clean Ru(0001) compared with amorphous Al2O3 with an OH density of 7.2 nm⁻², initial uptake of isopropoxodimethylaluminium after the inhibitor (dimethylamino)trimethylsilane (100 Pa; a layer with a one-molecule gap in each cell wherever it stays), partial pressure of the precursor: 10 Pa
functional: transition-state theory on optB88-vdW//r2SCAN+rVV10 (no better than guessing on published processes)
remark: r2SCAN+rVV10 missed its lab check on sticking probabilities; first steps on ideal surfaces, not a film's selectivity; one patch of a glass that a learned potential made; the slab has a lower form; this approach missed its lab check on selectivity; uptake on Ru(0001) may be too high
log10 of the Ru(0001)/Al2O3 uptake rate ratio at 150 °C: 0.0